formula  case  functional  remark  activation energy of the reaction from the adsorbed state, from the local Arrhenius slope at 250 °C [eV]  common logarithm of the forward reaction rate coefficient (per second, from the adsorbed state) at 250 °C  base-10 logarithm of the reverse rate coefficient in s⁻¹ at 250 °C  log10 of the reaction probability at 250 °C
TiN(111) slab with NH groups filling all the positions that would continue the N sublattice  reaction N-H* + HfCp(NMe2)3 → N-Hf(C5H5)(NMe2)2* + HNMe2 (HfCp(NMe2)3 = (cyclopentadienyl)tris(dimethylamido)hafnium), supercell area 0.93 nm², p_gas = 10 Pa  transition-state theory on rev-vdW-DF2//r2SCAN+rVV10  this method missed its lab check on sticking probabilities; a higher saddle may lie on the way; crowded by its periodic images; the saddle covers only part of the step  1.79  -7.3  9.4  -19.9
bare Ru(0001) surface  reaction Ir(acac)3 → C15H20IrO6* + H* (by C-H scission; Ir(acac)3 = tris(acetylacetonato)iridium) at a full inhibitor layer of (dimethylamino)trimethylsilane (bound by SiMe3(NMe2) → SiC5H14N* + ½ H2; 1.9 per nm²), less one molecule per cell,, supercell area 1.57 nm², p_gas = 10 Pa  transition-state theory on rev-vdW-DF2//r2SCAN+rVV10  not checked against measurements; with estimated vibrations  0.04  12.7  9.3  -0.5